Calculated properties

Q: What does r2SCAN+rVV10 shifted to the HSE06 gap give for cadmium diiodide (CdI2) [P-3m1, no. 164]?
A: The long-wavelength refractive index is 2.23, the high-frequency dielectric constant is 4.99, the refractive index at a wavelength of 589 nm is 2.34, the long-wavelength birefringence is 0.028, the birefringence at 589 nm is 0.028 and the Abbe number is 16.
In experiments on CdI2 (phase not stated), the refractive index is 2.7 (at 600 nm), the electronic permittivity is 4.3 (along c, infrared reflectivity) and the size of the birefringence is 0.2 (single crystal, at 650 nm, approximate, uniaxial negative).

Task: estimate the r2SCAN+U shifted to the HSE06 gap result for Rb2WF7 [C2/c, no. 15].
Answer: long-wavelength refractive index 1.54, high-frequency dielectric constant 2.37, refractive index at a wavelength of 589 nm 1.56, long-wavelength birefringence 0.026, birefringence at 589 nm 0.027 and direct-transition absorption onset at α = 1 × 10⁴ cm⁻¹ 5.32 eV

Task: estimate the r2SCAN+rVV10 shifted to the HSE06 gap result for gibbsite ATH.
Answer: long-wavelength refractive index 1.58, high-frequency dielectric constant 2.49, refractive index at a wavelength of 589 nm 1.59, long-wavelength birefringence 0.010, birefringence at 589 nm 0.010 and Abbe number 90
In experiments on it, the refractive index is 1.59 (gibbsite, at 589 nm) and the size of the birefringence is 0.02 (gibbsite, at 589 nm).

Task: estimate the r2SCAN shifted to the HSE06 gap result for PtGeTe [P213].
Answer: long-wavelength refractive index 4.98, high-frequency dielectric constant 24.8, refractive index at a wavelength of 589 nm 5.06, direct-transition absorption onset at α = 1 × 10⁴ cm⁻¹ 0.90 eV, computed offset of the absorption onset above the band gap 0.39 eV and direct-transition absorption onset at α = 10 × 10⁴ cm⁻¹ 1.18 eV

Q: What does r2SCAN+rVV10 shifted to the HSE06 gap give for C7H9BO3 [P21/c]?
A: The long-wavelength refractive index is 1.75, the high-frequency dielectric constant is 3.08, the refractive index at a wavelength of 589 nm is 1.80, the long-wavelength birefringence is 0.306, the birefringence at 589 nm is 0.350 and the Abbe number is 23.

Task: estimate the r2SCAN+U shifted to the HSE06 gap result for RbK2UBr6 [R3, no. 146].
Answer: long-wavelength refractive index 1.66, high-frequency dielectric constant 2.77, refractive index at a wavelength of 589 nm 1.71, long-wavelength birefringence 0.003, birefringence at 589 nm 0.003 and Abbe number 19

Task: estimate the r2SCAN+U shifted to the HSE06 gap result for YCo3O6 [C2/m].
Answer: long-wavelength refractive index 2.21, high-frequency dielectric constant 4.87, refractive index at a wavelength of 589 nm 2.29, long-wavelength birefringence 0.121, birefringence at 589 nm 0.140 and Abbe number 20

Task: estimate the r2SCAN+rVV10 shifted to the HSE06 gap result for NaCaScCl6 [P-31c, no. 163].
Answer: long-wavelength refractive index 1.72, high-frequency dielectric constant 2.95, refractive index at a wavelength of 589 nm 1.75, long-wavelength birefringence 0.018, birefringence at 589 nm 0.019 and Abbe number 36